Calculated properties

When Na₂CaCrRe₂B₉P₁₅ in Cm (temperature: 300) is calculated with r2SCAN, the κ_L along the highest-κ direction at 300 K (r2SCAN, BTE) is 24.62 W m-1 K-1, the direction-averaged phonon thermal conductivity of the isotopically pure crystal at 300 K from the Boltzmann transport equation with r2SCAN is 18.09 W m-1 K-1, the relative weight of four-phonon processes in the scattering of heat-conducting phonons at 300 K (r2SCAN Boltzmann transport) is 4.3 %, the mean free path above which phonons carry half of the heat at 300 K (Boltzmann transport, r²SCAN) is 95.0 nm, the κ_ph,a (300 K, r2SCAN BTE) is 24.62 W m-1 K-1 and the BTE-calculated b-direction phonon thermal conductivity κ_ph at 300 K in r2SCAN is 24.04 W m-1 K-1.
We ran r2SCAN on SrFe₂OS₂ in Pmmn (remark: without scattering by spins) and found that its κ_ph,a (300 K, r2SCAN BTE) is 5.48 W m-1 K-1, its BTE-calculated b-direction phonon thermal conductivity κ_ph at 300 K in r2SCAN is 3.83 W m-1 K-1, its phonon thermal conductivity along the c axis at 300 K from r2SCAN Boltzmann transport calculations is 3.75 W m-1 K-1, its direction-averaged phonon thermal conductivity of the isotopically pure crystal at 300 K from the Boltzmann transport equation with r2SCAN is 4.37 W m-1 K-1 and its κ_L along the highest-κ direction at 300 K (r2SCAN, BTE) is 5.48 W m-1 K-1.
When Mn₂TiO₆ in P-31m is calculated with r2SCAN (remark: the magnetic order is undecided), the maximum local magnetic moment is 2.56 μ_B, the saturation magnetization is 0.68 T and the ferromagnetic stabilization energy relative to the lowest competing magnetic order is 0.0 meV per magnetic atom.
When ordered KTa₀.₅Nb₀.₅O₃ in R3m is calculated with r2SCAN, the elastic shear modulus is 51 GPa and the Young's modulus of elasticity is 136 GPa.